First-principles data

crystal & symmetry & system & method & remark & result \\
\hline
MgO & Fm-3m & B on Mg's site next to N on O's site, charge +1, spin 1/2, about Cs symmetry, nucleus: Mg with 5 O at 1.99 to 2.18 Å, 1 N at 2.23 Å and 1 B at 2.46 Å, 2.23 Å from the atom with the most spin, mean of 2 alike & PBEsol on HSE06 geometries & this charge is never the stable one & ²⁵Mg quadrupolar coupling constant C$_Q$ 1.91 MHz; site spin magnetisation (Voronoi-cell integration) 0.009 electrons \\
α-cristobalite SiO$_2$(101) surface with 4.9 single silanol groups per nm² & - & band of the O-H stretch of OH bonded to Hf and Si (one mode per cell) at the reacting site after the step O-H* + Hf(OEt)4 → O-Hf(OEt)3* + EtOH, 1.6 nm² cell & PBEsol & the product may have lower forms & average bond length for the stretching mode 0.985 Å \\